Computed values

| crystal | space group | system | functional | remark | result | experimental value |
|---|---|---|---|---|---|---|
| Ta3Nb2VC6 | C2/m, No. 12 | Vac_C (q = 0) (site 2 of 2), supercell of 36 atoms | TM | - | density of states within about 0.4 eV of the Fermi level 0.399 states/eV per atom | - |
| V2Co2Zn | P4/mbm, No. 127 | - | DFT-LDA | doubtful: it includes the strain energy of another functional's geometry | formation energy -0.18 eV/atom | - |
| SrCa2Au3 (110) | P4/mmm, No. 123 | 5.1 Å thick layer | HSE | - | calculated band gap 0.00 eV | - |
| Sc2PdAu | P4/mmm, No. 123 | Au_Sc (q = 0), supercell size: 32 atoms, reference: pure elements | SOGGA11 | doubtful: it includes the strain energy of another functional's geometry | formation energy 0.59 eV | - |
| In2Al5GaTe2Se2S4 | Cm, No. 8 | - | B3LYP | - | calculated band gap 1.51 eV | - |
| Sr4Zn3Ga | Pmm2 | neutral Ga interstitial, 32-atom cell, from the pure elements | r²SCAN | - | formation energy 0.08 eV | - |
| NbMoPt2Al4 | Pmm2, No. 25 | V_Mo (q = 0), supercell of 32 atoms | v2-sregTM | - | density of states within about 0.4 eV of the Fermi level 0.566 states/eV per atom | - |
| CaP2N4 | Cc, No. 9 | Sb_P (site 2 of 2), 1 out of 8 | N12 | doubtful: it includes the strain energy of another functional's geometry | substitution energy 4.12 eV | - |
| BaAgSeF (100) | P4/nmm, No. 129 | 4.3 Å thick layer | r²SCAN | - | surface energy 0.60 J/m2 | - |
| VMoP2 | P-3m1, No. 164 | - | r²SCAN | - | lattice constant a 3.174 Å; lattice constant c 6.331 Å | - |
| Al2Cu | P21/m | (010) surface, 7.0 Å film | HSE | - | work function 4.13 eV | - |
| Nb3Au2 | I4/mmm, No. 139 | Lu_Nb (next to 5 Au and 9 Nb), 1 out of 15 | PET-MAD-S 1.6 (machine-learned potential) | - | substitution energy -0.66 eV | - |
| ScCoC2 | P4/nmm | - | PBEsol+DMFT | - | largest lasting moment of a d shell in the paramagnet 0.085 μB; largest instantaneous moment of a d shell 1.415 μB; mass enhancement of the quasiparticles 1.187 | - |
| ReSTe | F-43m, No. 216 | Rh_Re, 1 out of 16 | r²SCAN | - | substitution energy 0.80 eV | - |
| ScSbSe2Te | P1 | Br substituting for Te (next to 2 Sb and 1 Sc), 1 in 6 | r2SCAN+D3(BJ) | - | calculated widest gap near the Fermi level 0.605 eV; calculated gap between filled and empty levels 0.000 eV | - |
| SrTiP2O8 | C2/c | Cl substituting for O (site 4 of 4), 6.25% Cl | HSE | - | calculated widest gap near the Fermi level 2.026 eV; calculated gap between filled and empty levels 1.788 eV; net spin moment of the cell 1 μB; largest spin moment on one atom 0.768 μB | undoped SrTiP2O8 (phase not stated): optical gap 3.6 eV (UV absorption edge, UV-Vis absorption) |